Calculations on SrMo₁₅ (R3̄m) (two dopants in close proximity) with rev-vdW-DF2 yield an electronic density of states near the Fermi level (within about 0.4 eV) of 0.640 states/eV per atom.
Calculations on a film, in (100) orientation, of LaZnAs₂ (film thickness ~8 Å, plane indexed on the ordered lattice, Mg replacing the outermost Zn atoms) with vdW-DF-cx yield an E_vac − EF of 3.79 eV.
Calculations on Mn₂Fe₂Co (Fmmm) with r2SCAN meta-GGA (remark: doubtful: it relaxed to a cell whose proportions differ from the given one's by over 8%) yield an electronic density of states near the Fermi level (within about 0.2 eV) of 0.741 states/eV per atom, a near-EF spin polarization of -60.18 %, an arithmetic mean of the Voigt and Reuss shear moduli of 52.99 GPa, a modulus of elasticity (Hill average) of 141.1 GPa, a largest atomic spin magnetic moment of 3.563 μ_B and a Poisson's ratio νH in the Hill approximation of 0.332.
Calculations on an O substitutional on S (site 4 of 7) in In₈SeS₇ (Pm) (1 of 14 replaced) with HSE06 hybrid DFT yield a calculated widest gap in the density of states around EF of 2.178 eV and a calculated gap between the highest occupied and lowest unoccupied levels of 2.178 eV.
Calculations on a neutral Ga-on-Zn antisite in Ti2ZnGa (P4/mmm) (32-atom cell, from the pure elements) with r2SCAN meta-GGA yield a formation energy E_f of -0.58 eV.
With DFT (PBEsol), we obtain for a neutral H interstitial in Ba₃RuCu₂O₉ (P3̄m1) (30-atom host supercell) an electronic density of states near the Fermi level (within about 0.4 eV) of 0.480 states/eV per atom, a near-EF spin polarization of 28.55 %, a total magnetic moment per cell of 2.729 μ_B and a largest atomic spin magnetic moment of 0.741 μ_B.
With DFT (PBEsol), we obtain for Ca3Mg2Al7 (C2/m) a cell parameter a of 9.807 Å, a unit-cell parameter b of 5.660 Å and a unit-cell parameter c of 9.685 Å.
With SCAN+rVV10, we obtain for a Be substitutional on Ga (next to 3 As and 1 P) in InGa₃PAs₃ (Pmm2) (1 of 12 replaced) (remark: doubtful: it includes the strain energy of another functional's geometry) a substitution energy of 0.57 eV.
Calculations on Na₂CrO₄ (100) (I4̄2m) (13.8 Å thick) with WC yield an electron affinity χ of 3.64 eV.
With rMS-RPBEl, we obtain for a neutral Rh vacancy in SrRhGa₃ (I4mm) (25-atom host supercell) an electronic density of states near the Fermi level (within about 0.4 eV) of 0.508 states/eV per atom.
With HSE06 hybrid DFT, we obtain for P substituting for Bi in BaLaNiBiO6 (Cm) (1 in 4) a calculated widest gap in the density of states around EF of 1.496 eV, a calculated gap between the highest occupied and lowest unoccupied levels of 1.496 eV, a total magnetic moment per cell of 8 μ_B and a largest atomic spin magnetic moment of 1.731 μ_B.
With SevenNet-0 (machine-learned potential), we obtain for VMo₈ (I4/mmm) an E_f of -0.04 eV/atom.